DFT results

Sb adatom on freestanding monolayer 1T-HfSe$_{2}$ / rev-vdW-DF2 (remark: depends on the cell's size; its spin or shape changed in this method; such values missed their lab check) / acceptor ionization energy (0/-): 0.67 eV / (0/-) thermodynamic transition level below the conduction band edge: -0.11 eV / ε(0/-1) vs. vacuum: -5.02 eV
clean (010) face of orthorhombic NiSi (Pnma, shortest axis b), Cl atom (bonded to Zr, and to Si of the surface) of intact adsorbed ZrCl4, areal coverage of 0.89 per square nanometer / r²SCAN on r²SCAN+rVV10 geometries (remark: the thin slab distorts; the surface is metastable, as it has a lower form; a bond of the surface opens) / atoms-in-molecules (AIM) charge on Cl in the ground state: -0.73 e / QTAIM charge of Cl in the presence of the core hole, including the hole's charge: -0.10 e / increase in the adsorbate's Bader electron population with the core hole (an overestimate of the charge transfer): 0.52